[HSE06] diamond-cubic Ge (Fd-3m), P on Ge's site next to interstitial O, at the measured lattice, charge +1, Cs symmetry, local vibrational mode: the 2nd highest of 4: harmonic wavenumber for a supercell of 64 lattice sites with single-k-point sampling = 444 cm^-1
[RPBE at r2SCAN's lattice] 4H-SiC, defect pair of fluorine at an interstitial site and a scandium-on-silicon substitution, 4H polytype, charge 0, C1 symmetry, local vibrational mode: the only one, mainly a stretch of C-F: harmonic vibrational frequency = 987 cm^-1
[rev-vdW-DF2] hydroxylated m-HfO2(001) (7.6 μ-OH per nm²), band of the antisymmetric Hf-O stretch of OH bonded to two Hf (mixed with the symmetric Hf-O stretch of OH bonded to two Hf; Hf-O stretch of OH bonded to two Hf; 2 modes per cell) at the reacting site after the step O-H* + O-HfCl3* → (O)2HfCl2* + HCl (earlier: HfCl4 binds at O-H and loses Cl as HCl; one surface proton had also moved), A_cell = 1.1 nm² (remark: such values missed their lab check in r2SCAN+rVV10; the product may have lower forms; less sure, as it couples to atoms that were held): intensity-weighted mean harmonic frequency = 512 cm^-1
[r2SCAN+rVV10] α-cristobalite SiO2(101) with a single-silanol density of 4.9 nm⁻², band of the Si-O stretch of OH bonded to Mg and Si (one mode per cell) at the reacting site after the step Mg-O-H* + Hf(NMe2)4 → Mg-O-Hf(NMe2)3* + HNMe2 (earlier: MgCp2 binds at O-H and loses Cp as CpH, then H2O replaces the grafted group's Cp with OH, releasing CpH), A_cell = 1.6 nm² (remark: such values missed their lab check in r2SCAN+rVV10; the product may have lower forms): harmonic frequency = 852 cm^-1, harmonic frequency ω of the deuterated analog (D for H) = 857 cm^-1
[RPBE at r2SCAN's lattice] MgO, defect pair of hydrogen at an interstitial site and an aluminum-on-magnesium substitution, charge 0, Cs symmetry, local vibrational mode: the 2nd highest of 4: harmonic wavenumber for a supercell of 78 lattice sites with single-k-point sampling = 1721 cm^-1
[r2SCAN+rVV10] hydroxylated α-Al2O3(1-102), with 4.1 terminal OH and 4.1 bridging OH per nm², band of the bend of OH bonded to three Al (the 4th highest in wavenumber of 4 such; 2 modes per cell) at the reacting site after the step O-H* + SiMe3(NMe2) → O-SiMe3* + HNMe2, 1.2 nm² cell (remark: such values missed their lab check in r2SCAN+rVV10; the product may have lower forms): intensity-weighted mean harmonic frequency = 1076 cm^-1, harmonic frequency ω of the deuterated analog (D for H) = 774 cm^-1
[PBEsol] AlN(10-10), with one OH on each top Al and one H on each top N, band of the bend of OH bonded to Al (mixed with the Al-O stretch of OH bonded to Al; 4 modes per cell) at the reacting site before the step O-H* + HfCl4 → O-HfCl3* + HCl, 0.9 nm² cell: intensity-weighted mean harmonic frequency = 831 cm^-1
[rev-vdW-DF2] H-terminated diamond(111) (one H per surface C atom), band of the rock of CH3 bonded to N (mixed with the antisymmetric N-C stretch of CH3 bonded to N; the 3rd highest in wavenumber of 4 such; 6 modes per cell) at the reacting site after the step C-H* + Hf(NMe2)4 → C-Hf(NMe2)3* + HNMe2, A_cell = 0.9 nm² (remark: the product may have lower forms): intensity-weighted mean harmonic frequency = 1045 cm^-1
[r2SCAN+rVV10] clean Mo(110) surface, gain peak (mostly the C-O stretch of O bonded to C and two Mo; the 3rd highest in wavenumber of 3 such) in the infrared difference spectrum (after less before, reacting groups only, field normal to the surface, 20 cm-1 line width) of the step Ru(dmbd)(CO)3 → Ru(dmbd)(CO)2* + CO* (dmbd = 2,3-dimethylbutadiene), A_cell = 1.1 nm² (remark: such values missed their lab check in r2SCAN+rVV10; the product may have lower forms): harmonic frequency = 1111 cm^-1
[PBEsol] hydroxylated (0001) surface of hexagonal La2O3 with 10.0 OH groups per square nanometer, band of the bend of OH bonded to three La (the lower in wavenumber of 2 such; one mode per cell) at the reacting site before the step O-H* + SiMe3(NMe2) → O-SiMe3* + HNMe2, A_cell = 1.2 nm² (remark: such values missed their lab check in r2SCAN+rVV10; one of several forms of this termination): harmonic frequency = 391 cm^-1
[rev-vdW-DF2] amorphous InGaZnO4 surface carrying 6.9 × 10¹⁴ OH/cm², band of the symmetric W-O stretch of O bonded to Ga and W (mixed with the Ga-O stretch of O bonded to Ga and W; one mode per cell) at the reacting site after the step O-H* + O-WF5* → (O)2WF4* + HF (earlier: WF6 binds at O-H and loses F as HF), A_cell = 1.2 nm² (remark: such values missed their lab check in r2SCAN+rVV10; one small patch, and a learned potential made the glass; the product may have lower forms): harmonic frequency = 873 cm^-1
[PBEsol] β-Si3N4(0001) covered with NH2 (6.0 nm⁻²) and NH (6.0 nm⁻²), band of the N-H stretch of weakly hydrogen-bonded NH bonded to two Si (one mode per cell) at the reacting site after the step N-H* + N-HfCl3* → (N)2HfCl2* + HCl (earlier: HfCl4 binds at N-H and loses Cl as HCl), A_cell = 1.5 nm² (remark: such values missed their lab check in r2SCAN+rVV10; another conformer than in r2SCAN+rVV10; the product may have lower forms): harmonic frequency = 3281 cm^-1
[PBEsol] bare Ru(0001), band of the wag of H bonded to B and Ru (the higher in wavenumber of 2 such; one mode per cell) at the reacting site after the step BH3 → BH2* + H*, 1.0 nm² cell (remark: such values missed their lab check in r2SCAN+rVV10; the product may have lower forms): harmonic frequency = 591 cm^-1
[r2SCAN] tungstenite (WS2) (P63/mmc), defect pair of hydrogen at an interstitial site and a chlorine-on-sulfur substitution, 2H polytype, at the measured lattice, charge 0, Cs symmetry, local vibrational mode: the 2nd highest of 6, a bend or wag of H across its bonds to W and Cl: harmonic vibrational frequency = 786 cm^-1, harmonic vibrational frequency of the deuterated defect (H → D) = 569 cm^-1
[rev-vdW-DF2] clean Rh(111) surface, band of the skeletal bend at CH bonded to two C and Rh (mixed with the antisymmetric Rh-C stretch of CH bonded to two C and Rh; Rh-C stretch of CH bonded to two C and Rh; the 3rd highest in wavenumber of 3 such; one mode per cell) at the reacting site before the step C5H5* + H* → CpH (earlier: CpH dissociates at a bond to H), A_cell = 1.0 nm² (remark: such values missed their lab check in r2SCAN+rVV10): harmonic frequency = 387 cm^-1
[rev-vdW-DF2] Si(111), with one OH on each top Si atom, band of the O-H stretch of hydrogen-bonded OH bonded to Si (one mode per cell) at the reacting site after the step O-H* + HfCl4 → O-HfCl3* + HCl, 1.2 nm² cell (remark: an idealized termination; the product may have lower forms): harmonic frequency = 3401 cm^-1
[PBEsol] Ir(111)-(2×2)-O (fcc hollow, 1/4 ML), band of the bend of CH bonded to two C, Ir and Pt (mixed with the C-C stretch of CH bonded to two C and Pt; C-C stretch of CH2 bonded to C and Ir; the highest in wavenumber of 4 such; one mode per cell) at the reacting site after the step Pt(MeCp)Me3 → C9H15Pt* + H* (Pt(MeCp)Me3 dissociates at a C-H bond of the ring's methyl), A_cell = 1.0 nm² (remark: such values missed their lab check in r2SCAN+rVV10; the product may have lower forms): harmonic frequency = 1163 cm^-1
[r2SCAN] wurtzite GaN (P63mc), Be on Ga's site next to a vacancy of N, charge 0, C3v symmetry, local vibrational mode: the 3rd highest of 3, in a phonon gap (remark: its lab check passed, but had no case like this): harmonic vibrational frequency = 446 cm^-1
[r2SCAN] molybdenite (MoS2) (P63/mmc), defect pair of a tungsten-on-molybdenum substitution and a nitrogen-on-sulfur substitution, 2H polytype, at the measured lattice, charge 0, Cs symmetry, local vibrational mode: the 2nd highest of 3: harmonic vibrational frequency = 577 cm^-1, harmonic wavenumber after ¹⁴N → ¹⁵N isotopic substitution at the defect N atom = 559 cm^-1
[r2SCAN] 2H-WSe2 (P63/mmc), defect pair of a phosphorus-on-selenium substitution and a chlorine-on-selenium substitution, 2H polytype, at the measured lattice, charge 0, C3v symmetry, local vibrational mode: the highest of 2: harmonic vibrational frequency = 387 cm^-1, harmonic LVM wavenumber, ³⁷Cl replacing ³⁵Cl at the defect Cl atom = 386 cm^-1
[r2SCAN] GaAs, defect pair of hydrogen at an interstitial site and an oxygen-on-arsenic substitution, charge 0, C3v symmetry, local vibrational mode: the 2nd highest of 4, shared by the defect's O and H, 2-fold degenerate (remark: the cell may be too small): harmonic vibrational frequency = 467 cm^-1, harmonic wavenumber for a supercell of 64 lattice sites with single-k-point sampling = 472 cm^-1, harmonic vibrational frequency with ¹⁸O substituted for ¹⁶O at the defect O atom = 463 cm^-1